- Fe4Co3Si (R-3m), (10-11) surface: r²SCAN surface energy 2.5 J/m2